Computed values

| crystal | space group | case | theory | remark | result |
|---|---|---|---|---|---|
| Sc4PtAu3 | Pmmm | neutral Au vacancy (8-fold site), 32-atom cell | HSE06 | - | density of states within about 0.4 eV of the Fermi energy 0.505 states/eV per atom |
| Ni3Sn | I4/mmm | - | r²SCAN | - | lattice parameter a 3.761 angstrom; unit-cell edge length c 7.106 angstrom |
| ordered Hf$_{0.125}$Zr$_{0.25}$Ti$_{0.625}$N | R3m | C at the N position (CN) (site 3 of 8), dopant: C, 4.17% | HISS | doubtful: the cells may differ in a second way, such as a distortion that only some of them made, so their differences needn't come from the stated change | density of states within about 0.4 eV of the Fermi energy 0.224 states/eV per atom |
| GaAlTeSe | P3m1 | neutral Li interstitial, 48-atom cell, from the pure elements | PET-MAD-S 1.6+D3(BJ) (machine-learned potential) | - | defect formation enthalpy ΔH$_{f}$ -0.71 eV |
| BaPdAs | P-6m2 | (11-20) surface, 10.8 Å film | HISS | - | density of states within about 0.2 eV of the Fermi energy 0.516 states/eV per atom |
| Mg2Ag3PdAl4 | P1 | - | MACE-MPA-0 (machine-learned potential) | doubtful | volume per atom 17.5 Å³/atom |
| Pd$_{2}$Ge(100) | I4/mmm | 13.9 Å thick film | r²SCAN | - | density of states within about 0.2 eV of the Fermi energy 0.397 states/eV per atom |
| HfTi2C2 | R-3m | (11-20) surface, 4.7 Å film | r²SCAN | - | density of states within about 0.2 eV of the Fermi energy 0.709 states/eV per atom |
| La$_{3}$Pt$_{3}$InGa$_{2}$ | Amm2 | - | r2SCAN+SOC | - | volume per atom 22.4 Å³/atom |
| CaCu$_{3}$Sn$_{4}$O$_{12}$ | Im$\bar{3}$ | - | PBEsol+DMFT | - | highest long-lived on-site d-electron moment in the paramagnetic (PM) phase 0.856 μ_B; maximum short-time (τ = 0) d-shell moment 0.940 μ_B |
| Nb$_{3}$As$_{2}$P | Imm2 | - | MACE-MPA-0 (machine-learned potential) | - | volume per atom 16.8 Å³/atom |
| CrNi$_{4}$(110) | I4/m | 11.7 Å thick film | r²SCAN | - | density of states within about 0.2 eV of the Fermi energy 1.369 states/eV per atom |
| CePtSi | I4$_{1}$md | - | r²SCAN | - | volume per atom 20.7 Å³/atom |
| Pt4Co3NiGa4 | P-1 | - | HSE06 | - | density of states within about 0.4 eV of the Fermi energy 0.272 states/eV per atom; spin polarization around the Fermi energy -4.03 %; highest spin moment of any atom 2.005 μ_B |
| LaCu$_{2}$BiO$_{2}$Se$_{2}$ | P4mm | Sb at the Bi position (SbBi), 1 of 4 replaced | OFR2 | doubtful: it includes the strain energy of another functional's geometry | ΔE$_{sub}$ 0.22 eV |
| GaB$_{3}$N$_{2}$P$_{2}$ | Cm | Si at the Ga position (SiGa) (3-fold site), 1 of 4 replaced | LDA | - | density of states within about 0.4 eV of the Fermi energy 0.132 states/eV per atom |
| Hf$_{5}$S$_{8}$ | R$\bar{3}$m | - | MS-PBEl | - | density of states within about 0.4 eV of the Fermi energy 0.308 states/eV per atom |
| Rh$_{3}$Co | P6$_{3}$/mmc | Pt at the Rh position (PtRh), 1 of 18 replaced | PBEsol+DMFT | - | highest long-lived on-site d-electron moment in the paramagnetic (PM) phase 1.160 μ_B; maximum short-time (τ = 0) d-shell moment 1.799 μ_B |
| SmRh2Si2 | Fmmm | - | PBEsol | - | volume per atom 16.5 Å³/atom |
| chalcopyrite ZnGeAs$_{2}$ | - | Mn at the Ge position (MnGe), 1 of 8 replaced | optB88-vdW | - | M$_{tot}$ per cell 3 μ_B; highest spin moment of any atom 3.566 μ_B |
| CaTiGeO$_{5}$ | C2/c | - | DD-r2SCANH | - | calculated maximum bandgap in the neighbourhood of the Fermi energy 5.377 eV; calculated HOMO-LUMO gap 5.377 eV |
| Rh$_{2}$PtCuAl$_{8}$ | C222 | Co at the Cu position (CoCu), 1 of 4 replaced | r²SCAN | doubtful: the cells may differ in a second way, such as a distortion that only some of them made, so their differences needn't come from the stated change | lattice parameter a 5.395 angstrom; lattice parameter b 8.480 angstrom; unit-cell edge length c 8.451 angstrom; average nearest-neighbor distance at the 10-coordinate dopant site 2.531 angstrom; atomic volume change ΔΩ/Ω$_{0}$ 3.989 % |
| ScOCl | Pmmn | sheet, 2 layers | HISS | - | calculated minimum direct band gap 6.905 eV |
| Pb$_{4}$CdS$_{5}$ | I4 | Ag at the Cd position (AgCd), 1 of 4 replaced | HSE06 | - | calculated maximum bandgap in the neighbourhood of the Fermi energy 1.254 eV; calculated HOMO-LUMO gap 0.000 eV |
| Rb2CuF5 | P4/mmm | neutral F vacancy (5-fold site), 32-atom cell | HISS | - | calculated HOMO-LUMO gap 2.720 eV; M$_{tot}$ per cell 1 μ_B; highest spin moment of any atom 1.326 μ_B |
| Sr$_{4}$CaAl$_{9}$ | R$\bar{3}$m | - | HSE06 | - | formation energy -0.27 eV/atom |
| CoAl$_{11}$ | P$\bar{3}$m1 | neutral B interstitial (B$_{i}$), Co-rich case, periodic cell with 48 atoms | optB86b-vdW | doubtful: it includes the strain energy of another functional's geometry | defect formation enthalpy ΔH$_{f}$ 0.98 eV |
| Ta$_{10}$Nb$_{3}$(010) | P$\bar{1}$ | 5.4 Å thick film | HSE06 | doubtful: it includes the strain energy of another functional's geometry | surface energy σ 3.02 J/m2 |
| Ca2Rh3Zn | R-3m | Ga substituting for Zn, 1 in 4 | r²SCAN | - | ΔE$_{sub}$ -0.79 eV |
| La$_{4}$Pd$_{2}$Sn$_{5}$ | C2/m | - | r²SCAN | - | formation energy -0.93 eV/atom |
| Ta$_{4}$Mo(100) | I4/m | 18.2 Å thick film | OFR2 | - | WF 3.99 eV |
| Ba3Zr2PbO9 | P-3m1 | Sc substituting for Zr, 1 in 6 | r²SCAN | - | M$_{tot}$ per cell 1 μ_B; highest spin moment of any atom 0.075 μ_B |